Simulation summary

Crystal  Space group  System  Method  Remark  Result
tetragonal GeZrTi<sub>2</sub>O<sub>8</sub>  I-4m2, #119  -  DFT (PBEsol)  -  hole conductivity effective mass (directional harmonic mean) 1.789 m_e
trigonal Ga<sub>3</sub>PAs<sub>2</sub>  P3m1, #156  -1% uniaxial strain along [1-100]  optB88-vdW  -  hole conductivity effective mass (directional harmonic mean) 0.143 m_e
fergusonite yttrium niobate  -  +1.5% uniaxial strain along [001]  DFT (PBEsol)  -  hole conductivity effective mass (directional harmonic mean) 1.738 m_e; energy difference ΔE with respect to the unstrained lattice 1.852 meV/atom; uniaxial tensile stress (negative in compression) 3.258 GPa
rhombohedral ordered Cd<sub>0.2</sub>Mg<sub>0.8</sub>S  R3m, #160  -  BLYP  -  hole conductivity effective mass (directional harmonic mean) 0.669 m_e
tetragonal sodium bismuth titanate (NaBiTi<sub>2</sub>O<sub>6</sub>)  I-42m, #121  -  DFT (PBE)  doubtful  hole conductivity effective mass (directional harmonic mean) 1.868 m_e
monoclinic Y<sub>2</sub>HfTiO<sub>7</sub>  Cm, #8  +1% biaxial strain in the (100) plane  DFT (PBE)  -  hole conductivity effective mass (directional harmonic mean) 1.521 m_e
orthorhombic AgBiSCl<sub>2</sub>  Cmcm, #63  -  PBE+D3(BJ)  -  hole conductivity effective mass (directional harmonic mean) 0.877 m_e
NaSb2NbO6  P4mm  -  DFT-LDA  doubtful: the gap is so narrow that the bands may be inverted  hole conductivity effective mass (directional harmonic mean) 0.985 m_e